- Hg2Zn3S2Te3 (R3m), +1.5% uniaxial strain along [1-100]: r²SCAN E_strain 0.842 meV per atom, uniaxial stress σ (positive in tension) 0.733 GPa
- CoNiSi4 (Pmmn), +3% isotropic strain within the (100) plane: WC (remark: doubtful) E_strain 21.22 meV per atom
- Al2B6Cr6Ga (C2/m), +3% isotropic strain within the (100) plane: PET-MAD-S 1.6 (machine-learned potential) E_strain 23.41 meV per atom, direction-averaged in-plane stress σ_ip (positive for tension) 12.71 GPa
- rhombohedral LAO, [1-100], [11-20] shear strain component = +2.4%: GGA-PBEsol E_strain 1.704 meV per atom, τ 2.527 GPa
- B5P2Bi2Sb (R3m), -2.4% biaxial strain in the (11-20) plane: GGA-PBEsol E_strain 15.97 meV per atom, direction-averaged in-plane stress σ_ip (positive for tension) -6.732 GPa
- Fe17La2 (R-3m), +2% isotropic strain within the (0001) plane: MACE-MPA-0 (machine-learned potential) E_strain 7.042 meV per atom, direction-averaged in-plane stress σ_ip (positive for tension) 3.912 GPa
- La2TaNbO8 (C2), -0.8% biaxial strain in the (100) plane: SevenNet-l3i5 (machine-learned potential) E_strain 0.878 meV per atom, direction-averaged in-plane stress σ_ip (positive for tension) -1.270 GPa
- Ge7Si (Cm), +1.5% uniaxial strain along [100]: GFN1-xTB (tight binding) E_strain 1.660 meV per atom, uniaxial stress σ (positive in tension) 1.453 GPa